When N at the O position in Pd2OCl2 (I41/amd) (N doping level: 25%) is calculated with mTASK, the M_tot per cell is 1 Bohr magnetons and the maximum local spin moment is 0.147 Bohr magnetons.
When Rh at the Se position (site 1 of 2) in epsilon-InSe (substituted fraction x = 1/16) is calculated with r2SCAN+rVV10 (remark: doubtful: the moment doesn't fit the electron count, so bands are partly filled on this k-mesh), the M_tot per cell is 0.556 Bohr magnetons and the maximum local spin moment is 0.044 Bohr magnetons.
We ran r2SCAN+rVV10 on Sb at the Ca position in a sheet of CaFAt (substituted fraction x = 1/8) and found that its M_tot per cell is 1 Bohr magnetons and its maximum local spin moment is 0.553 Bohr magnetons.
When Zn at the Cu position in CaCu2O4 (Pmna) (substituted fraction x = 1/8) is calculated with WC, the M_tot per cell is 1 Bohr magnetons and the maximum local spin moment is 0.207 Bohr magnetons.
We ran WC on S at the Cl position in Rb4AuI2Cl (P2/m) (substituted fraction x = 1/4) and found that its M_tot per cell is 1 Bohr magnetons and its maximum local spin moment is 0.867 Bohr magnetons.
When Mn at the Nb position in Nb2C (P-3m1) (substituted fraction x = 1/18) is calculated with BLYP (remark: doubtful), the M_tot per cell is 1.99 Bohr magnetons.
We ran r2SCAN+rVV10 on Ni at the As position in BiAsSe3 (R3m) (substituted fraction x = 1/7) (remark: doubtful: the moment doesn't fit the electron count, so bands are partly filled on this k-mesh) and found that its M_tot per cell is 2.036 Bohr magnetons and its maximum local spin moment is 1.351 Bohr magnetons.
When As at the S position in SiSSe (C2/m) (As doping level: 10%) is calculated with TASK, the M_tot per cell is 0.998 Bohr magnetons and the maximum local spin moment is 0.412 Bohr magnetons.
When Ru at the Ge position in GeS2 (P42/nmc) (substituted fraction x = 1/8) is calculated with rev-vdW-DF2 (remark: doubtful: the moment doesn't fit the electron count, so bands are partly filled on this k-mesh), the M_tot per cell is 0.887 Bohr magnetons and the maximum local spin moment is 0.338 Bohr magnetons.
We ran vdW-DF2 on neutral P on the S site in a sheet of Ag2CdP2S6 (supercell of 33 atoms) and found that its M_tot per cell is 1 Bohr magnetons and its maximum local spin moment is 0.303 Bohr magnetons.
When Ag at the Cd position in H2CdO2 (Cm) (substituted fraction x = 1/6) is calculated with PBEsol+D3, the M_tot per cell is 1 Bohr magnetons and the maximum local spin moment is 0.444 Bohr magnetons.
We ran N12 on Zn at the Cu position in Cs4Cu2SbBi (Amm2) (Zn doping level: 12.5%) (remark: doubtful) and found that its M_tot per cell is 0.001 Bohr magnetons and its maximum local spin moment is 0.000 Bohr magnetons.
When a neutral vacant Zn site in CsTlZn2Sb2 (P-3m1) (supercell of 24 atoms) is calculated with vdW-DF-C09 (remark: doubtful), the M_tot per cell is 0.450 Bohr magnetons and the maximum local spin moment is 0.110 Bohr magnetons.
We ran r2SCAN on O at the Br position in RbAgH2Br4 (I222) (substituted fraction x = 1/16) and found that its M_tot per cell is 1 Bohr magnetons and its maximum local spin moment is 0.316 Bohr magnetons.
We ran LDA on a neutral vacant Al site (next to 2 As and 2 P) in Al2B4PAs5 (Cm) (supercell of 36 atoms) (remark: doubtful) and found that its M_tot per cell is 0.333 Bohr magnetons and its maximum local spin moment is 0.036 Bohr magnetons.
We ran PBEsol on Cr substituting for Mn (site 2 of 2) in MnSb2Te4 (P-1) (1 in 4) (remark: not the ground state; doubtful: the moment doesn't fit the electron count, so bands are partly filled on this k-mesh) and found that its M_tot per cell is 18.5 Bohr magnetons and its maximum local spin moment is 4.156 Bohr magnetons.